Computed values

With TASK, we obtain for a Si-site vacancy close to the SiO2/4H-SiC interface, model 4 with SiO2 on both polar faces (1.3 Å deep in 4H-SiC from interface 2, SiO2 on the (000-1) C face, 4-fold C-coordinated site) (remark: one site in one model; the defect moves or rebonds away from this site; includes a wider rearrangement of the stack; not converged with the cell's size; the same calculation in HSE06 missed its lab check) a defect level (+2/+1) above EV of 4H-SiC of 0.97 eV and a defect level (+1/-1) above EV of 4H-SiC of 2.30 eV.